Computed values

DFT-PBEsol gives tetragonal NbZrGe2As2 (space group P4mm) a lowest optical phonon at the zone centre (negative if imaginary) of 103.7 cm⁻¹.
MACE-MPA-0 (machine-learned potential) predicts that monoclinic ScPt2Si2 (space group C2/m) has a lowest optical phonon at the zone centre (negative if imaginary) of 87.27 cm⁻¹.